{"formula": "Al–ligand bond cleavage in adsorbed Al(N(CH3)2)3F yielding surface-bound Al(N(CH3)2)2F and N(CH3)2 fragments on Al-terminated Al3Ta(110)", "xc": "rev-vdW-DF2", "remark": "this method puts whole depositions too far uphill", "energy change of the surface reaction, each species adsorbed on its own [eV]": -0.95}
{"formula": "amorphous HfO2 slab terminated by 6.7 F per nm²", "case": "reaction SiMe3(NMe2) → SiMe3* + NMe2* (SiMe3(NMe2) = (dimethylamino)trimethylsilane), slab cell with a surface area of 1.19 nm²", "xc": "r²SCAN+rVV10", "remark": "not checked against measurements; one patch of a glass that a learned potential made; the slab has a lower form", "reaction energy with the products still adsorbed, referenced to the separated reactants [eV]": -1.24}
{"formula": "the reaction SiH3OCH(CH2N(CH3)2)(CH3)* → SiH2OCH(CH2N(CH3)2)(CH3)* + H* on Ni-terminated δ-Ni2Si(100) (axes b < a < c)", "xc": "r²SCAN+rVV10//rev-vdW-DF2", "remark": "not checked against measurements", "energy change of the surface reaction, each species adsorbed on its own [eV]": -0.07}
{"formula": "CHCO* dissociation to CHC* + O* on O/Ru(0001) with an initial coverage of 11.8 O atoms/nm²", "case": "lateral cell area: 1.02 nm²", "xc": "rev-vdW-DF2", "remark": "not checked against measurements; an adsorbed state may be short-lived", "energy change of the surface reaction, each species adsorbed on its own [eV]": 0.74}